Calculated properties

Q: What does rev-vdW-DF2 give for CH_ad on the Al3Sc(111) facet terminated by both Al and Sc and already bearing N adatoms at an areal density of 12.1 nm⁻² (1.16 nm² cell) (remark: the surface itself rearranges; the layer rearranges into a higher form than its reference, and a lower one may exist; the layer has a lower arrangement that the search missed; may include a further rebuilding of the surface)?
A: The minimum adsorbate–surface C–Al distance is 1.97 angstrom, the minimum adsorbate–surface C–Sc distance is 2.36 angstrom and the r(C–H) within the adsorbate is 1.11 angstrom.

Q: What does TASK on r2SCAN geometries give for ZnO (P63mc) with Ge on 2.08% of the Zn sites (8.8×10²⁰ cm⁻³) (periodic array of neutral dopants, at the undoped r2SCAN lattice, site symmetry 3m, no spin-orbit coupling) (remark: the same calculation in HSE06 missed its lab check)?
A: The increase in the optical gap ΔE_g,opt (undoped host, rigid bands, equal electron density) is 1.584 eV, the optical effective mass m*_opt from rigidly filling the undoped host's conduction band with as many electrons is 0.506 m₀ and the unscreened Drude plasma frequency of the pure host with equivalent rigid-band electron doping is 2.19 eV.

Task: estimate the rev-vdW-DF2 result for the band of the in-plane vibration of H bonded to three Mo (the lower in wavenumber of 2 such; one mode per cell) at the reacting site after the step N2H4 → NHNH2* + H* (N2H4 dissociates at a bond to H) on Mo(110) with a (2×1) half-layer of O in threefold hollows (1.1 nm² cell) (remark: not checked against measurements; the product may have lower forms).
Answer: absolute IR intensity A per cell (E-field perpendicular to the surface) 0.7 km/mol

Q: What does PBEsol give for the band of the rock of SiH3 bonded to Ge (2 modes per cell) at the reacting site after the step SiH4(g) → SiH3* + H* (at neighbouring atoms of two dimers in one row (bare Ge and bare Ge)) on bare Si(001) slab with the (2×1) reconstruction (2.4 nm² cell) (remark: not checked against measurements; the product may have lower forms)?
A: The absolute IR intensity A per cell (E-field perpendicular to the surface) is 0.4 km/mol.

Task: estimate the r2SCAN molecular dynamics result for one impact of a neutral 15 eV Ar atom on restructured bare β-Si3N4(0001) surface (incident along the normal, aimed at a point 0.1 Å from the highest Si atom, on a line that passes 0.10 Å from Si 0.6 Å below the top and 1.66 Å from N at the top, slab at 0 K) (remark: not checked against measurements; one trajectory, not a mean).
Answer: KE of reflected Ar 2.28 eV, fraction of incident energy retained by the reflected Ar 15.2 %, θ_out of reflected Ar w.r.t. the surface normal 15 deg and total scattering angle of reflected Ar with respect to the incident beam direction 165 deg

Task: estimate the r2SCAN+rVV10 result for a C atom (bonded to O and 3 C; one of 4 alike) of intact adsorbed Hf(OtBu)4 on am-Al2O3 with a surface OH concentration of 7.2 per nm² (coverage 0.45 per nm²) (remark: one small patch, and a learned potential made the glass; the surface is metastable, as it has a lower form; partly dissociated, with a bond stretched by over 18%; a bond of the surface opens).
Answer: C–O bond length 1.41 angstrom, d(C–C) 1.53 angstrom and height above the topmost non-hydrogen atom of the adsorbate-free surface 2.6 angstrom

Task: estimate the r2SCAN result for an O atom (bonded to 1 Ga and 2 Zn; 3.16 Å from the defect) at an O vacancy holding one H (charge +1; as H on metal; the missing O was bonded to 1 Ga and 3 Zn; nearest metals Zn at 1.8 Å, Zn at 1.8 Å, Zn at 2.2 Å, Ga at 2.7 Å and Zn at 3.3 Å) in amorphous indium gallium zinc oxide with an atomic ratio of In:Ga:Zn = 1:1:2 (remark: not checked against measurements; a learned potential made the glass; without the cell's charged background, about 0.2 eV higher per unit of positive charge; with the core hole its sign may differ).
Answer: initial-state contribution to the O 1s binding energy shift from the average over O atoms in the defect-free film 0.00 eV and O 1s BE shift (initial state only, same atom, defective minus pristine) 0.07 eV

Task: estimate the r2SCAN ΔSCF on r2SCAN+rVV10 geometries result for a Cl atom (bonded to Si, and to Hf of the surface) of intact adsorbed SiCl4 on amorphous HfO2 with 6.7 F per nm² (coverage 0.84 per nm²) (remark: its lab check passed, but had no case like this; one small patch, and a learned potential made the glass; the surface is metastable, as it has a lower form; at best metastable, as a reacted form is lower).
Answer: Cl 2p3/2 BE (vs. E_vac of the adsorbate-free surface, one-point calibration to experiment) 206.67 eV